Computed values

According to DFT-r2SCAN, molybdenum [Im$\bar{3}$m] (tensile axis ∥ [100], all other σ$_{ij}$ = 0) (remark: this method missed its lab check) has a tensile σ$_{ideal}$ (first true-stress peak) of 31.5 GPa and a σ$_{ideal}$/E of 0.078.

At the RPBE level, ordered Sc-for-Al substitution (1 per 6 Al sites) in aluminum nitride [P6$_{3}$mc] (wurtzite-type, uncharged Al$_{5}$ScN$_{6}$ cell in space group P31m, [0001] tensile loading with all other stresses relaxed to zero) (remark: not checked against measurements; earlier instabilities weren't tested) shows a tensile σ$_{ideal}$ (first true-stress peak) of 30.5 GPa, an engineering strain at the peak of the tensile stress–strain curve of 15 % and an ideal tensile strength change (σ$_{alloy}$ − σ$_{host}$)/σ$_{host}$ of -14.1 %.